First-principles data

| formula | space group | case | method | remark | result |
|---|---|---|---|---|---|
| tantalum(IV) carbide | - | (11-20) surface slab, ca. 8 Å thick, outermost tantalum exchanged for vanadium | DFT (PBEsol) | doubtful | average DOS within approximately ±0.2 eV of the Fermi level 0.401 states/eV per atom |
| intermetallic TiTaAl4(010) slab | Amm2, No. 38 | 7.9 Å thin film | DFT (PBEsol) | - | average DOS within approximately ±0.2 eV of the Fermi level 0.522 states/eV per atom |
| RhPd | P4/mmm | (110) surface, 7.7 Å film | DFT (PBEsol) | - | average DOS within approximately ±0.2 eV of the Fermi level 1.823 states/eV per atom |
| NiAs-type chromium monoantimonide(10-10) slab | - | 7.0 Å thin film | DFT (PBE) | - | average DOS within approximately ±0.2 eV of the Fermi level 0.446 states/eV per atom; largest single-site spin moment (m_max) 3.012 Bohr magnetons |